Computed values

formula & symmetry & method & remark & result \\
\hline
tin tungstate (SnWO$_{4}$) & Pnna & r2SCAN+SOC & The undoped crystal's own electrons and holes change the coefficient by 10 μV/K or more up to 10¹⁸ per cm³ at 900 K, and the second set's often at heavier doping and lower temperature too. Those values hang on the gap, and on giving electrons and holes the same relaxation time. r2SCAN usually makes a gap too narrow. HSE06 gives these bands a gap of 2.05 eV & intrinsic a-axis conductivity normalised by the relaxation time τ at 900 K 0.0033 ×10¹⁸ per Ω m s; relaxation-time-normalized electrical conductivity of the undoped crystal parallel to the b axis at 900 K 0.00045 ×10¹⁸ per Ω m s; intrinsic electrical conductivity in the c direction divided by the relaxation time at 900 K 0.0017 ×10¹⁸ per Ω m s \\
SrCuInS$_{3}$ & P2$_{1}$/m & HSE06+SOC & - & relaxation-time-normalized electrical conductivity of the undoped crystal along its most conductive axis at 900 K 0.00041 ×10¹⁸ per Ω m s; second-largest eigenvalue of the σ/τ tensor at zero doping and 900 K 0.00020 ×10¹⁸ per Ω m s; undoped σ/τ along the least conducting axis at 900 K 0.00011 ×10¹⁸ per Ω m s \\
monoclinic dicopper tin trisulfide & - & r2SCAN+SOC & The undoped crystal's own electrons and holes change the coefficient by 10 μV/K or more up to 10¹⁹ per cm³ at 300 K, up to 10²⁰ at 600 K and up to 10²⁰ at 900 K, and the second set's often at heavier doping and lower temperature too. Those values, of which some even have their sign reversed, hang on the gap, and on giving electrons and holes the same relaxation time. r2SCAN usually makes a gap too narrow. HSE06 gives these bands a gap of 0.57 eV & undoped σ/τ along the least conducting axis at 300 K 0.55 ×10¹⁸ per Ω m s; undoped σ/τ along the least conducting axis at 600 K 1.8 ×10¹⁸ per Ω m s; undoped σ/τ along the least conducting axis at 900 K 3.6 ×10¹⁸ per Ω m s \\
TiPdSi & Pnma & r2SCAN+SOC & The undoped crystal's own electrons and holes change the coefficient by 10 μV/K or more up to 10²¹ per cm³ at 300 K, up to 10²¹ at 600 K and up to 10²¹ at 900 K, and the second set's often at heavier doping and lower temperature too. Those values hang on the overlap, and on giving electrons and holes the same relaxation time. HSE06 gives these bands no gap & intrinsic electrical conductivity in the c direction divided by the relaxation time at 300 K 20 ×10¹⁸ per Ω m s; intrinsic electrical conductivity in the c direction divided by the relaxation time at 600 K 28 ×10¹⁸ per Ω m s; intrinsic electrical conductivity in the c direction divided by the relaxation time at 900 K 36 ×10¹⁸ per Ω m s \\
Ca$_{3}$BiP & Pnma & r2SCAN+SOC & The undoped crystal's own electrons and holes change the coefficient by 10 μV/K or more up to 10¹⁸ per cm³ at 900 K, and the second set's often at heavier doping and lower temperature too. Those values hang on the gap, and on giving electrons and holes the same relaxation time. r2SCAN usually makes a gap too narrow. HSE06 gives these bands a gap of 1.12 eV & intrinsic a-axis conductivity normalised by the relaxation time τ at 600 K 7.3e-05 ×10¹⁸ per Ω m s; intrinsic a-axis conductivity normalised by the relaxation time τ at 900 K 0.0055 ×10¹⁸ per Ω m s; relaxation-time-normalized electrical conductivity of the undoped crystal parallel to the b axis at 600 K 5.7e-05 ×10¹⁸ per Ω m s; relaxation-time-normalized electrical conductivity of the undoped crystal parallel to the b axis at 900 K 0.0040 ×10¹⁸ per Ω m s; intrinsic electrical conductivity in the c direction divided by the relaxation time at 600 K 5.3e-05 ×10¹⁸ per Ω m s; intrinsic electrical conductivity in the c direction divided by the relaxation time at 900 K 0.0042 ×10¹⁸ per Ω m s \\
Mo$_{3}$Te$_{2}$Se$_{2}$S$_{2}$ & P3m1 & r2SCAN+SOC & The undoped crystal's own electrons and holes change the coefficient by 10 μV/K or more up to 10²⁰ per cm³ at 300 K, up to 10²¹ at 600 K and up to 10²¹ at 900 K, and the second set's often at heavier doping and lower temperature too. Those values hang on the overlap, and on giving electrons and holes the same relaxation time. r2SCAN can close a real gap. HSE06 gives these bands no gap & undoped electrical conductivity over relaxation time at 300 K 7.2 ×10¹⁸ per Ω m s; undoped electrical conductivity over relaxation time at 600 K 9.9 ×10¹⁸ per Ω m s; undoped electrical conductivity over relaxation time at 900 K 12 ×10¹⁸ per Ω m s \\
Ba3Ag2Te4 & C2/m & r2SCAN+SOC & - & undoped electrical conductivity over relaxation time at 900 K 0.00058 ×10¹⁸ per Ω m s \\
Ba$_{3}$P$_{4}$ & Fdd2 & HSE06+SOC & - & undoped electrical conductivity over relaxation time at 600 K 0.00012 ×10¹⁸ per Ω m s; undoped electrical conductivity over relaxation time at 900 K 0.0086 ×10¹⁸ per Ω m s \\
Ba$_{4}$SrAu$_{2}$O$_{8}$ & I4/mmm & r2SCAN+SOC & - & intrinsic a-axis conductivity normalised by the relaxation time τ at 900 K 0.00055 ×10¹⁸ per Ω m s; intrinsic electrical conductivity in the c direction divided by the relaxation time at 900 K 0.00013 ×10¹⁸ per Ω m s \\
BaP2 & P21/c & r2SCAN+SOC & The undoped crystal's own electrons and holes change the coefficient by 10 μV/K or more up to 10¹⁸ per cm³ at 600 K and up to 10¹⁹ at 900 K, and the second set's often at heavier doping and lower temperature too. Those values hang on the gap, and on giving electrons and holes the same relaxation time. r2SCAN usually makes a gap too narrow. HSE06 gives these bands a gap of 1.12 eV & undoped electrical conductivity over relaxation time at 600 K 0.0036 ×10¹⁸ per Ω m s; undoped electrical conductivity over relaxation time at 900 K 0.080 ×10¹⁸ per Ω m s \\
Mg$_{2}$Ir$_{5}$SiB$_{2}$ & P4/mbm & HSE06+SOC & - & undoped electrical conductivity over relaxation time at 300 K 290 ×10¹⁸ per Ω m s; undoped electrical conductivity over relaxation time at 600 K 290 ×10¹⁸ per Ω m s; undoped electrical conductivity over relaxation time at 900 K 290 ×10¹⁸ per Ω m s \\
Zn(NH3)2Se4 & P21 & r2SCAN+SOC & The undoped crystal's own electrons and holes change the coefficient by 10 μV/K or more up to 10¹⁸ per cm³ at 900 K, and the second set's often at heavier doping and lower temperature too. Those values hang on the gap, and on giving electrons and holes the same relaxation time. r2SCAN usually makes a gap too narrow. HSE06 gives these bands a gap of 1.80 eV & undoped electrical conductivity over relaxation time at 600 K 6.6e-05 ×10¹⁸ per Ω m s; undoped electrical conductivity over relaxation time at 900 K 0.0067 ×10¹⁸ per Ω m s \\
Cu2HgSnTeSe3 & Cm & r2SCAN+SOC & The undoped crystal's own electrons and holes change the coefficient by 10 μV/K or more up to 10²⁰ per cm³ at 300 K, up to 10²⁰ at 600 K and up to 10²⁰ at 900 K, and the second set's often at heavier doping and lower temperature too. Those values, of which some even have their sign reversed, hang on the overlap, and on giving electrons and holes the same relaxation time. r2SCAN can close a real gap & undoped electrical conductivity over relaxation time at 300 K 2.4 ×10¹⁸ per Ω m s; undoped electrical conductivity over relaxation time at 600 K 4.8 ×10¹⁸ per Ω m s; undoped electrical conductivity over relaxation time at 900 K 8.0 ×10¹⁸ per Ω m s \\
Sr$_{2}$CuZn$_{2}$P$_{3}$ & P6$_{3}$/mmc & r2SCAN+SOC & The undoped crystal's own electrons and holes change the coefficient by 10 μV/K or more up to 10¹⁹ per cm³ at 600 K and up to 10²⁰ at 900 K, and the second set's often at heavier doping and lower temperature too. Those values hang on the gap, and on giving electrons and holes the same relaxation time. r2SCAN usually makes a gap too narrow. HSE06 gives these bands a gap of 0.81 eV & intrinsic a-axis conductivity normalised by the relaxation time τ at 300 K 0.0035 ×10¹⁸ per Ω m s; intrinsic a-axis conductivity normalised by the relaxation time τ at 600 K 0.34 ×10¹⁸ per Ω m s; intrinsic a-axis conductivity normalised by the relaxation time τ at 900 K 2.1 ×10¹⁸ per Ω m s \\
LiHoGe & P$\bar{6}$2m & r2SCAN+SOC & The undoped crystal's own electrons and holes change the coefficient by 10 μV/K or more up to 10²⁰ per cm³ at 300 K, up to 10²⁰ at 600 K and up to 10²¹ at 900 K, and the second set's often at heavier doping and lower temperature too. Those values, of which some even have their sign reversed, hang on the overlap, and on giving electrons and holes the same relaxation time. r2SCAN can close a real gap. In the DFT code and without spin-orbit coupling, HSE06 gives these bands no gap & intrinsic a-axis conductivity normalised by the relaxation time τ at 300 K 6.3 ×10¹⁸ per Ω m s; intrinsic a-axis conductivity normalised by the relaxation time τ at 600 K 8.2 ×10¹⁸ per Ω m s; intrinsic a-axis conductivity normalised by the relaxation time τ at 900 K 10 ×10¹⁸ per Ω m s; intrinsic electrical conductivity in the c direction divided by the relaxation time at 300 K 26 ×10¹⁸ per Ω m s; intrinsic electrical conductivity in the c direction divided by the relaxation time at 600 K 38 ×10¹⁸ per Ω m s; intrinsic electrical conductivity in the c direction divided by the relaxation time at 900 K 50 ×10¹⁸ per Ω m s \\
Bi2Ge3S6 & R3m & r2SCAN+SOC & The undoped crystal's own electrons and holes change the coefficient by 10 μV/K or more up to 10²¹ per cm³ at 300 K, up to 10²¹ at 600 K and up to 10²¹ at 900 K, and the second set's often at heavier doping and lower temperature too. Those values, of which some even have their sign reversed, hang on the overlap, and on giving electrons and holes the same relaxation time. r2SCAN can close a real gap. HSE06 gives these bands no gap & intrinsic a-axis conductivity normalised by the relaxation time τ at 300 K 51 ×10¹⁸ per Ω m s; intrinsic a-axis conductivity normalised by the relaxation time τ at 600 K 48 ×10¹⁸ per Ω m s; intrinsic a-axis conductivity normalised by the relaxation time τ at 900 K 46 ×10¹⁸ per Ω m s \\
InIrSe3 & R-3 & r2SCAN+SOC & The undoped crystal's own electrons and holes change the coefficient by 10 μV/K or more up to 10¹⁸ per cm³ at 300 K, up to 10²⁰ at 600 K and up to 10²⁰ at 900 K, and the second set's often at heavier doping and lower temperature too. Those values, of which some even have their sign reversed, hang on the gap, and on giving electrons and holes the same relaxation time. r2SCAN usually makes a gap too narrow. HSE06 gives these bands a gap of 0.73 eV & intrinsic a-axis conductivity normalised by the relaxation time τ at 300 K 0.012 ×10¹⁸ per Ω m s; intrinsic a-axis conductivity normalised by the relaxation time τ at 600 K 0.48 ×10¹⁸ per Ω m s; intrinsic a-axis conductivity normalised by the relaxation time τ at 900 K 1.5 ×10¹⁸ per Ω m s; intrinsic electrical conductivity in the c direction divided by the relaxation time at 300 K 0.010 ×10¹⁸ per Ω m s; intrinsic electrical conductivity in the c direction divided by the relaxation time at 600 K 0.47 ×10¹⁸ per Ω m s; intrinsic electrical conductivity in the c direction divided by the relaxation time at 900 K 1.9 ×10¹⁸ per Ω m s \\
tungsten ditelluride (WTe$_{2}$) & P$\bar{6}$m2 & HSE06+SOC & - & undoped electrical conductivity over relaxation time at 600 K 0.00078 ×10¹⁸ per Ω m s; undoped electrical conductivity over relaxation time at 900 K 0.032 ×10¹⁸ per Ω m s \\
Cu$_{3}$TaTeSe$_{2}$S & Cm & r2SCAN+SOC & - & undoped electrical conductivity over relaxation time at 900 K 0.00063 ×10¹⁸ per Ω m s \\
YNbPd$_{2}$Sn$_{2}$ & Pmn2$_{1}$ & r2SCAN+SOC & The undoped crystal's own electrons and holes change the coefficient by 10 μV/K or more up to 10¹⁹ per cm³ at 600 K and up to 10²⁰ at 900 K, and the second set's often at heavier doping and lower temperature too. Those values, of which some even have their sign reversed, hang on the gap, and on giving electrons and holes the same relaxation time. HSE06 gives these bands a gap of 0.54 eV & intrinsic a-axis conductivity normalised by the relaxation time τ at 300 K 0.00047 ×10¹⁸ per Ω m s; intrinsic a-axis conductivity normalised by the relaxation time τ at 600 K 0.12 ×10¹⁸ per Ω m s; intrinsic a-axis conductivity normalised by the relaxation time τ at 900 K 0.95 ×10¹⁸ per Ω m s; relaxation-time-normalized electrical conductivity of the undoped crystal parallel to the b axis at 300 K 0.00051 ×10¹⁸ per Ω m s; relaxation-time-normalized electrical conductivity of the undoped crystal parallel to the b axis at 600 K 0.072 ×10¹⁸ per Ω m s; relaxation-time-normalized electrical conductivity of the undoped crystal parallel to the b axis at 900 K 0.46 ×10¹⁸ per Ω m s \\
BiS2 & P21 & HSE06+SOC & - & relaxation-time-normalized electrical conductivity of the undoped crystal along its most conductive axis at 600 K 0.00067 ×10¹⁸ per Ω m s; relaxation-time-normalized electrical conductivity of the undoped crystal along its most conductive axis at 900 K 0.029 ×10¹⁸ per Ω m s; second-largest eigenvalue of the σ/τ tensor at zero doping and 600 K 0.00059 ×10¹⁸ per Ω m s; second-largest eigenvalue of the σ/τ tensor at zero doping and 900 K 0.028 ×10¹⁸ per Ω m s; undoped σ/τ along the least conducting axis at 600 K 0.00032 ×10¹⁸ per Ω m s; undoped σ/τ along the least conducting axis at 900 K 0.013 ×10¹⁸ per Ω m s \\
Li$_{3}$TbBi$_{2}$ & P$\bar{3}$m1 & DFT-HSE06 & - & intrinsic a-axis conductivity normalised by the relaxation time τ at 300 K 0.78 ×10¹⁸ per Ω m s; intrinsic a-axis conductivity normalised by the relaxation time τ at 600 K 2.8 ×10¹⁸ per Ω m s; intrinsic a-axis conductivity normalised by the relaxation time τ at 900 K 5.8 ×10¹⁸ per Ω m s; intrinsic electrical conductivity in the c direction divided by the relaxation time at 300 K 2.5 ×10¹⁸ per Ω m s; intrinsic electrical conductivity in the c direction divided by the relaxation time at 600 K 7.5 ×10¹⁸ per Ω m s; intrinsic electrical conductivity in the c direction divided by the relaxation time at 900 K 13 ×10¹⁸ per Ω m s \\
DyPdSb & P63mc & DFT-HSE06 & - & intrinsic a-axis conductivity normalised by the relaxation time τ at 300 K 25 ×10¹⁸ per Ω m s; intrinsic a-axis conductivity normalised by the relaxation time τ at 600 K 29 ×10¹⁸ per Ω m s; intrinsic a-axis conductivity normalised by the relaxation time τ at 900 K 35 ×10¹⁸ per Ω m s; intrinsic electrical conductivity in the c direction divided by the relaxation time at 300 K 12 ×10¹⁸ per Ω m s; intrinsic electrical conductivity in the c direction divided by the relaxation time at 600 K 14 ×10¹⁸ per Ω m s; intrinsic electrical conductivity in the c direction divided by the relaxation time at 900 K 17 ×10¹⁸ per Ω m s \\
NaMgAs & P4/nmm & r2SCAN+SOC & - & undoped electrical conductivity over relaxation time at 900 K 0.00030 ×10¹⁸ per Ω m s \\